Computed values

Formula	Symmetry	System	Method	Remark	Result
WScF6	Fm-3m, cubic	Ta_W defect, 1 in 4	LDA	doubtful: a missing or small moment may come from starting with too little spin, or none	average DOS within approximately ±0.4 eV of the Fermi level 0.873 states/eV per atom
Zn2Pd4Pt2TaSc7	Cm, monoclinic	middle pair	r2SCAN+D3(BJ)	-	average DOS within approximately ±0.4 eV of the Fermi level 0.678 states/eV per atom
Al2NiCuRh2	Fmm2, orthorhombic	-	vdW-DF	-	average DOS within approximately ±0.4 eV of the Fermi level 0.652 states/eV per atom
Nb7BaO9	P4/mmm, tetragonal	vanadium atom occupying a Nb lattice site (site 3 of 3), 1 in 14	PBEsol	-	average DOS within approximately ±0.4 eV of the Fermi level 0.316 states/eV per atom
Pd9Hf2Mg	P4/mmm, tetragonal	Pd_Hf^{0} defect, 24-atom cell	PBEsol	-	average DOS within approximately ±0.4 eV of the Fermi level 0.778 states/eV per atom
Zn2CuAg	I-4m2, tetragonal	Cu_Ag^{0} defect, 36-atom cell	MGGAC	-	average DOS within approximately ±0.4 eV of the Fermi level 0.212 states/eV per atom
AlCo2Si2	P-3m1, trigonal	Ge_Al defect, 1 in 9	PBEsol	-	average DOS within approximately ±0.4 eV of the Fermi level 0.316 states/eV per atom
Sn2Si5C6Ge	R3m, rhombohedral	B_C defect (site 4 of 6), 1 in 18	HSE06	-	average DOS within approximately ±0.4 eV of the Fermi level 0.039 states/eV per atom
CaSr5	P-62m, hexagonal	-	HISS	-	average DOS within approximately ±0.4 eV of the Fermi level 1.174 states/eV per atom; Voigt–Reuss–Hill shear modulus 6.43 GPa; VRH-averaged elastic modulus E 16.41 GPa; C11 21.08 GPa; C12 9.78 GPa; C13 4.48 GPa
CuRh3	C2/m, monoclinic	-	HSE06	-	average DOS within approximately ±0.4 eV of the Fermi level 0.869 states/eV per atom
SnIn2AgAu2	P-4m2, tetragonal	-	PBEsol	-	average DOS within approximately ±0.4 eV of the Fermi level 0.351 states/eV per atom
Al2ZrSr3O9	P-3m1, trigonal	V_Al^{0} defect, 45-atom cell	HSE06	-	average DOS within approximately ±0.4 eV of the Fermi level 0.505 states/eV per atom
Ir3Ti2Zr3	P63/mcm, hexagonal	Fe_Ir defect, 16.7% Fe	HSE06	-	average DOS within approximately ±0.4 eV of the Fermi level 0.707 states/eV per atom
Sr3MgAl8	R3m	-	HISS	doubtful	average DOS within approximately ±0.4 eV of the Fermi level 0.454 states/eV per atom
Ag3PdLa4	Pmm2, orthorhombic	-	HSE12	-	average DOS within approximately ±0.4 eV of the Fermi level 0.706 states/eV per atom
RhLaP	I41md, tetragonal	C_P defect, 1 in 10	PBEsol	-	average DOS within approximately ±0.4 eV of the Fermi level 0.552 states/eV per atom